InGaAs2, recoiling As atom, CuAu-ordered zinc-blende lattice, recoiling atom coordinated by 2 Ga and 2 In, 144-atom supercell at 0 K, launched along [1 -0.47 -0.69] (56° from the nearest bonded neighbour), 1.2 Å impact parameter on the In atom 4.8 Å ahead, one trajectory, recoil energy 13.1 eV by r2SCAN (remark: not checked against measurements) → maximum potential energy along the trajectory relative to the perfect crystal 10.15 eV
decomposition of CH3C(CH3)CH3* to CH3C(CH2)CH3* + H* over silicon-terminated tetragonal WSi2(112) with preadsorbed nitrogen (7.2 atoms/nm²), 1.24 nm² of surface per periodic cell by harmonic transition-state theory on optB88-vdW//rev-vdW-DF2 (remark: the same calculation in rev-vdW-DF2 missed its lab check on clean surfaces' barriers; the surface itself rearranges) → log10(k_f/s⁻¹) at 200 °C -3.3, log10(k_f/s⁻¹) at 300 °C -0.5, log10(k_f/s⁻¹) at 400 °C 1.6, log10 of the backward rate constant in site⁻¹ s⁻¹ at 300 °C and unit coverages 1.7
aqueous etching of the Hf-O bond in a Hf(OH)3-OTi(OH)3 cluster modelling doped or mixed HfO2 by HF assisted by H3O⁺, 3 additional explicit water molecules, 1 M preassociated etchant, incoming ligand binds to the metal first by ωB97M-V/SMD//B3LYP-D4 (remark: this method missed its lab check; includes the metal's uptake of water; the metal may hold too few waters; forms with a further bridge, which can be much lower, were left out) → ΔG‡(TS1) vs. separated reactants (Hf–F formation, 25 °C) -72.5 kJ mol⁻¹, ΔG for forming the first intermediate, with the bond unbroken and a new non-water ligand on the metal, from the separate reactants at 25 °C -152.0 kJ mol⁻¹, G(INT2) − G(separated reactants) at 25 °C (bond intact, new non-aqua ligand on the metal) -134.5 kJ mol⁻¹, free energy of the third transition state (Hf-O bond breaking) with respect to the isolated reactants at 25 °C -81.6 kJ mol⁻¹
the intermediate in the aqueous cleavage of the Si-Si bond of Si(OH)-Si at a corner of a ten-atom cage cut from silicon and capped with H, as on a (111) face (a cluster model of silicon) by OH⁻ with N(CH3)4⁺, 3 further explicit waters, etchant at 1 mol/L, its parts already together, direct path with no adduct; at this point: with the bond broken and a new group on the center by B3LYP-D4/C-PCM → r(Si–Si_leaving) 4.231 Å
ZrCl4 on a c(2×2)-Cl/Cu(100) surface with half a monolayer of Cl in the fourfold hollows, non-dissociative adsorption, θ = 0.99 nm⁻² by r2SCAN+rVV10 → min. d(Zr–Cl), adsorbate Zr to surface Cl 3.44 Å, largest adsorption-induced change in Zr-Cl bond length 0.009 Å
substitutional Pd at the Mo site 4.6 Å below the Si-terminated (10-11) surface of hexagonal MoSi2 by rev-vdW-DF2 (remark: this method missed its lab check on pure metals) → E_sub (Pd replacing Mo, solid Pd and Mo as references) 1.34 eV
Nb4N3 (I4/mmm), point defect Cd_N, lowest-energy inequivalent site by PBEsol on r2SCAN geometries (remark: not checked against measurements) → Cd impurity formation energy, referenced to bulk Cd and N2 9.69 eV
the aqueous cleavage of the Si-F bond of Si(SiH3)3-F (a cluster model of silicon after a halogen's etch) by water, 2 further explicit waters, in pure water, associative path by r2SCAN-D4/SMD//B3LYP-D4 (remark: this method missed its lab check; the change with temperature is unreliable) → log₁₀(k_TST/s⁻¹) per bond (pure H₂O, 80 °C) 1.4, log₁₀(k_TST/s⁻¹) per bond (pure H₂O, 160 °C) 1.8
Ru(CH2CHCHCH2)(PhEt) adsorbed on Ru(0001) precovered with 7.5 NH per nm², 1.59 nm² cell, PhEt: ethylbenzene by rev-vdW-DF2 (remark: an adsorbate's ring lies on the surface, and has nearly left its metal; the layer has a lower arrangement that the search missed) → adsorption-induced work function change -0.03 eV
Ni(CH2CHCH2)* + H* → Ni* + CH3CHCH2* step on the Al-terminated (100) facet of NiAl by optB88-vdW//rev-vdW-DF2 (remark: the same calculation in rev-vdW-DF2 missed its lab check; a lower minimum lies just before the saddle) → barrier height from the separately adsorbed reactants 1.33 eV
gaseous SnH3(SMe), name: trihydrido(methanethiolato)tin by binary-encounter-Bethe (BEB) theory on G0W0 levels//ωB97X-D3(BJ) (remark: this method missed its lab check) → maximum total EI cross section 12.7 Å²
ZnInGaO4 (R3m), point defect Ag_In, 1×10²⁰ neutral defects per cm³, each with 2 unpaired electrons, host modeled as ordered by r2SCAN + T-matrix and Boltzmann transport (remark: this method missed its lab check; leaves out scattering by the defect's spin or reorientation; the change in the bonds probably reaches beyond the atoms calculated; the real, disordered material conducts heat much less well) → average phonon-defect scattering rate at 0.5 THz due to force-constant changes only 0.0093 ns⁻¹, average phonon-defect scattering rate at 1 THz due to force-constant changes only 0.15 ns⁻¹, average phonon-defect scattering rate at 1.5 THz due to force-constant changes only 0.88 ns⁻¹, average phonon-defect scattering rate at 2 THz due to force-constant changes only 2.2 ns⁻¹, average phonon-defect scattering rate at 3 THz due to force-constant changes only 51 ns⁻¹, average phonon-defect scattering rate at 4 THz due to force-constant changes only 13 ns⁻¹
the reaction ScCp3(g) + 1/2 Si2H6(g) → ScSi(s) + 3 CpH(g) by ωB97M-V with measured sublimation enthalpies and rev-vdW-DF2's formation energy of the solid (remark: this method missed its lab check) → 298 K reaction enthalpy 1.35 eV
m-ZrO2, v_O–Sr_Zr center, charge -1, spin 1/2, on the O site with 3 Zr at a mean 2.09 Å, about C1 symmetry, nucleus: Zr with 6 O at 2.07 to 2.18 Å, with the most spin by PBEsol on HSE06 geometries (remark: hardly checked against measurements for such a metal; much of the isotropic part may be the PAW potential's error; the isotropic part is numerically unsure by about 3 MHz; the orbital term is left out, and may be large; the isotropic part lacks core polarization) → a_iso(⁹¹Zr) -115 MHz
cubic BN, H_i–C_B center, charge +1, spin 1/2, about C3v symmetry, nucleus: C with 1 H at 1.27 Å and 3 N at 1.44 Å, part of the defect and with the most spin by PBEsol on HSE06 geometries → isotropic HFCC for ¹³C 96.4 MHz, anisotropic ¹³C HFC A_aniso (A∥ = A_iso + 2A_aniso) 65.6 MHz, Voronoi atomic spin population ρ 0.414 electrons
GaAs(110) (clean surface), etch step *GaCl2 + Cl2(g) → *GaCl2-Cl + Cl (on 1 As), where Cl is shared with Ga (Cl2 splitting its Cl-Cl bond; once the site has reacted with 2 Cl2), computational cell spanning 1.35 nm² in the surface plane by HSE06-D3(BJ)//r2SCAN+rVV10 (remark: not checked against measurements; a barrierless path may exist; a higher saddle may lie on the way; a lower path may exist; the molecule first splits at other atoms; the saddle covers only a later part of the step; the saddle covers only part of the step) → reverse barrier height 0.11 eV
a shorted capacitor of wurtzite AlN (0001) on Pt(111) and under Ti-ended TiN(111), 8 cation planes thick, fcc Pt and rock-salt TiN strained to fit the film, abrupt single-domain model, polarized away from the top interface by PBEsol on r2SCAN+rVV10 geometries (remark: the same calculation in HSE06 missed its lab check) → electron injection barrier at the electrode from which the polarization points away 1.83 eV, electron barrier height for polarization directed toward the interface 2.99 eV, hole injection barrier at the electrode from which the polarization points away 2.43 eV, E_F − E_V at the interface that the polarisation points towards 1.27 eV
bare Mo(110), surface Mo atom (bonded to 10 Mo, and to 4 C of the adsorbate; 0.2 Å above the adsorbate-free surface's top heavy atom) beside intact adsorbed CpH, coverage 0.89 per nm² by RPBE ΔSCF on r2SCAN+rVV10 geometries (remark: its lab check passed, but had no case like this) → binding energy of the Mo 3d5/2 photoemission line (zero at the Fermi level, calibrated using one measured line) 228.00 eV, Mo 3d5/2 chemical shift referenced to the substrate's own Mo 3d5/2 line 0.11 eV
wurtzite AlN, Ca_Al–C_N center, charge state 0 by r2SCAN → q_Bader(Al) averaged over 3 atoms 2.3 Å from the defect center 2.37 e, Bader charge of one N atom 2.8 Å from the defect center -2.31 e, partial charge q from Bader analysis of one N atom 2.9 Å away from the defect center, the lower in signed value of 2 types there -2.39 e, mean Bader charge on the 2 N atoms in the higher-valued of 2 groups at 2.9 Å from the defect centre -2.29 e, Bader charge of one N atom 3.2 Å from the defect center -2.40 e, q_Bader(Al) averaged over 2 atoms 3.4 Å from the defect center 2.40 e
a-ZrO2/a-Al2O3 stack, O vacancy (charge +2; 5.7 Å into the amorphous ZrO2 from the interface; nearest its centre are O at 0.8 Å, Zr at 1.8 Å and O at 2.0 Å) in a stack by PBEsol on HSE06 geometries (remark: atoms' shifts narrowly missed their lab check; one small model of the interface; includes a wider rearrangement of the stack) → initial-state contribution to the defect-induced O 1s binding-energy shift of an atom 2.7 Å from the defect's center 0.33 eV, initial-state contribution to the defect-induced O 1s binding-energy shift of an atom 2.9 Å from the defect's center 0.48 eV, initial-state contribution to the defect-induced O 1s binding-energy shift of an atom 3.1 Å from the defect's center 0.64 eV, initial-state contribution to the defect-induced O 1s binding-energy shift of an atom 3.2 Å from the defect's center 0.52 eV, initial-state ΔBE(O 1s) due to the defect (single atom, lower ΔBE of 2 site types 3.3 Å from defect center) 0.14 eV, initial-state O 1s core-electron binding energy shift (ΔCEBE) induced by the defect on one atom lying 3.3 Å from its centre, the higher in value of 2 classes at that radius 0.55 eV
adsorbed CH3Cl → adsorbed CH3 + adsorbed Cl on η2-CuAl(001) with Al/Cu termination, lattice axes labelled so that b < c < a by harmonic transition-state theory on RPBE//rev-vdW-DF2 → log10(k_f/s⁻¹) at 200 °C 7.1, log10(k_f/s⁻¹) at 300 °C 8.1, log10(k_f/s⁻¹) at 400 °C 8.8, log10 of the backward rate constant in site⁻¹ s⁻¹ at 300 °C and unit coverages -11.5, common logarithm of the reaction probability per molecule striking the surface from the gas at 300 °C -7.2
MgAl2O4 spinel (Fd-3m), point defect Pb_Al by HSE06 (remark: spin-orbit coupling matters here, and is left out; the host's gap may be too narrow; this method missed its lab check) → E(+/-) - E_VBM 4.03 eV, E_CBM - E(+/-) 3.15 eV
SiO2(101) (α-cristobalite, single SiOH: 4.9 nm⁻²), Mo atom (in C4H13MoN2O; bonded to 2 N and O, and to O of the surface) of the adsorbed product of the step O-Mo(NMe2)3* + H2O → O-Mo(NMe2)2(OH)* + HNMe2 (earlier: Mo(NMe2)4 binds at O-H and loses NMe2 as HNMe2), adsorbed at an areal density of 0.61/nm² by r2SCAN ΔSCF on r2SCAN+rVV10 geometries (remark: not checked against measurements; not fully relaxed in its magnetic state; the product may have lower forms; less sure for a transition metal in a compound) → core-level Mo 3d5/2 binding-energy shift (relative to Mo bonded to 4 N in gaseous Mo(NMe2)4) 1.58 eV, initial-state part of the Mo 3d5/2 shift (relative to Mo bonded to 4 N in gaseous Mo(NMe2)4) 1.91 eV, final-state (screening) part of the Mo 3d5/2 shift (relative to Mo bonded to 4 N in gaseous Mo(NMe2)4) -0.33 eV
the aqueous cleavage of the Si-O bond of Si(OH)F2-OSi(OH)3 (a cluster model of SiO2) by F⁻ with NH4⁺, 3 further explicit waters, etchant at 1 mol/L, its parts already together, an alternative to the lowest path found, associative path by ωB97M-V/SMD//B3LYP-D4 (remark: this method missed its lab check) → maximum Gibbs energy rise from the reactants or any minimum to a later transition state at 25 °C 67.9 kJ mol⁻¹